Computed values

| Compound | Symmetry | Case | Functional | Remark | Result |
|---|---|---|---|---|---|
| Y2ZnAl | P4/mmm | - | WC | doubtful: it includes the strain energy of another functional's geometry | energy relative to the Fm-3m phase -5.04 meV/atom |
| HfGe | P6_3/mmc | started as wurtzite | hybrid DFT (HSE06) | doubtful: it includes the strain energy of another functional's geometry | energy relative to the Fm-3m phase 396.7 meV/atom |
| Sr2AuAs | R-3m | - | vdW-DF3-opt1 | - | energy relative to the Fm-3m phase 89.21 meV/atom |
| Rb2O | R-3m | - | WC | doubtful: it includes the strain energy of another functional's geometry | energy relative to the Fm-3m phase 11.42 meV/atom |
| Sr2AuSb | Amm2 | - | DFT-LDA | - | energy relative to the Fm-3m phase 38.27 meV/atom; G_Hill 23.84 GPa; E_Hill 61.67 GPa; Poisson's ratio from the Hill-averaged bulk and shear moduli 0.293; isotropic aggregate VP 3.421 km s⁻¹; aggregate shear-wave velocity VS 1.850 km s⁻¹ |
| MgNi2In | P63/mmc | - | TPSS | - | energy relative to the Fm-3m phase 45.20 meV/atom |
| VW3 | P4/mmm | - | WC | doubtful: it includes the strain energy of another functional's geometry | energy relative to the Fm-3m phase 11.89 meV/atom |
| Ba2AuAs | R-3m | - | hybrid DFT (HSE06) | doubtful: it includes the strain energy of another functional's geometry | energy relative to the Fm-3m phase 27.41 meV/atom |
| vacancy-ordered double perovskite Cs2HfBr6 | Fm-3m | started as I4/m | DFT-LDA | doubtful: it includes the strain energy of another functional's geometry | energy relative to the Fm-3m phase 0.33 meV/atom |
| IrSn2 | P4_2/mnm | - | rSCAN | doubtful: it includes the strain energy of another functional's geometry | energy relative to the Fm-3m phase 82.42 meV/atom |
| Mg2AuAg | I-4m2 | - | hybrid DFT (HSE06) | doubtful: it includes the strain energy of another functional's geometry | energy relative to the Fm-3m phase 47.18 meV/atom |
| PdAl2 | I4/mmm | - | PET-OMAD-S (machine-learned potential) | - | energy relative to the Fm-3m phase 13.82 meV/atom |